monoclinic HfO2 in P21/c, Os on Hf's site, charge +3, spin 1/2, about C1 symmetry, nucleus: O with 1 Os at 1.94 Å and 3 Hf at 2.27 to 2.43 Å, 1.94 Å from the atom with the most spin by r2SCAN on HSE06 geometries (remark: in a test radical the isotropic part was over 25% off the all-electron value) => Fermi contact hyperfine coupling a_iso of ¹⁷O -10.9 MHz, anisotropic part b of the ¹⁷O hyperfine interaction (A∥ = a_iso + 2b) -15.2 MHz
clean Al(111) single-crystal surface, ordered monolayer of the thiol C12H23F3S (R-SH → RS* + ½ H2, R = 12,12,12-trifluorododecyl), molecular coverage 4.84 nm⁻², 1 per periodic cell by optB88-vdW on rev-vdW-DF2 geometries (remark: not checked against measurements; noisy by about 0.05 eV) => substrate workfunction (WF) before SAM deposition 4.26 eV
β-Si3N4(0001) covered with NH2 (6.0 nm⁻²) and NH (6.0 nm⁻²), band of the N-H stretch of NH bonded to two Si (one mode per cell) at the reacting site after the step N-H* + HfBr4 → N-HfBr3* + HBr, slab model with a cell area of 1.5 nm² by r2SCAN+rVV10 (remark: not checked against measurements; the product may have lower forms) => out-of-plane IR intensity per cell 1.4 km/mol
argutite (GeO2), Zn-on-Ge substitution, charge 0, spin 1, about Cs symmetry, nucleus: Zn with 6 O at 1.94 to 2.09 Å, part of the defect, 2.09 Å from the atom with the most spin by HSE06 (remark: the isotropic part lacks core polarization) => ⁶⁷Zn A-tensor principal value closest to zero -11.0 MHz, ⁶⁷Zn principal hyperfine coupling constant (intermediate in magnitude) -41.1 MHz, largest-magnitude principal value of the ⁶⁷Zn hyperfine tensor -45.5 MHz